r2SCAN+rVV10 predicts that isolated Cu(ads) at step B (triangular microfacet) of Co(0001) has an energy at the step's foot relative to the terrace of -0.537 eV.
GGA-PBEsol predicts that a single Cu adatom at a close-packed step on Cu(100) with 50% Ge in the edge row, at every other site (remark: the added element's arrangement is assumed) has an energy at the step's foot relative to the terrace of -0.316 eV.
RPBE predicts that a single Co adatom at a B step (with a triangular microfacet) of Rh(111) has an energy at the step's foot relative to the terrace of -0.606 eV.
GGA-PBEsol predicts that a single Ru adatom at a B step (with a triangular microfacet), with Mg in every third site of its edge, of Ru(0001) (remark: the adatom is metastable, as it's lower once it enters or rearranges the surface; functionals disagree on its spin; the added element's arrangement is assumed) has an energy at the step's foot relative to the terrace of -0.683 eV.
GGA-PBEsol predicts that isolated Co(ads) at step B (triangular microfacet) of Al(111) (remark: the adatom is metastable, as it's lower once it enters or rearranges the surface) has an energy at the step's foot relative to the terrace of -1.354 eV.
r2SCAN+rVV10 predicts that a single Cu adatom at a densely packed step edge of Mo(110) (remark: the slab's magnetism may be an artefact) has an energy at the step's foot relative to the terrace of -0.609 eV.
r2SCAN+rVV10 predicts that a single Ir adatom at an A step (with a square microfacet), with Co in every second site of its edge, of Ir(111) (remark: the adatom is metastable, as it's lower once it enters or rearranges the surface; the added element's arrangement is assumed) has an energy at the step's foot relative to the terrace of -1.576 eV.